Computed values

WMo2N3 (space group C2/m, no. 12), uniaxial strain ε = -1.2% along [001] by DFT (PBEsol) → mean density of states in a window of roughly ±0.4 eV centred on EF 0.443 states/eV per atom, E_strain 3.025 meV atom⁻¹, uniaxial stress (tension positive) -8.411 GPa